| Formula | Symmetry | Case | Functional | Remark | Result |
|---|---|---|---|---|---|
| Mg3Y3PdCu2 | P-62m | (10-10) surface, 19.2 Å film | r2SCAN | - | surface energy σ 1.2 J m-2 |
| HfSnS2Se2 | P3m1 | - | HSE06+D3(BJ) | - | theoretical widest gap in the density of states around EF 1.177 eV; theoretical energy gap between occupied and unoccupied states 1.177 eV |
| Zr8N3O2 | C2/m | (110) surface, 11.0 Å film | vdW-DF3-opt2 | doubtful: it includes the strain energy of another functional's geometry | surface energy σ 2.0 J m-2 |
| ZrPd5Zn4 | P4/mmm | zinc-site aluminum (site 2 of 2), 1 in 16 | PBEsol | - | substitution energy E_sub -0.7 eV |
| VNb4O12 | P1 | neutral fluorine interstitial, 34-atom cell | HISS | doubtful | theoretical widest gap in the density of states around EF 3.534 eV |
| CaPS3 | C2/m | - | PET-MAD-S 1.6+D3(BJ) (machine-learned potential) | - | heat of formation -1.3 eV/atom |
| Rb2NaZrOF5 | I4mm | (100) surface, 6.1 Å film | PBEsol | - | ionization potential (IP) 6.2 eV |
| L12 TaIr3 | - | iridium-site copper, 1 in 24 | PBEsol | - | N(E) within ~0.4 eV of EF 0.410 states/eV per atom |